According to GGA-PBEsol, LaRhSi in #129 (same cell size and shape as CaRhSi) has a DOS within ~0.2 eV of EF of 0.728 states/eV per atom.
At the DFT-LDA level, arsenic trisulfide in #62 shows a lowest optical phonon frequency at Γ (imaginary shown as negative) of 12.65 1/cm.
According to rVV10, gold(I) iodide in #12 has a calculated direct band gap of 1.411 eV.
According to MACE-MPA-0 (machine-learned potential), Fe6GaGe in #123 has an enthalpy of formation of -0.09 eV/atom.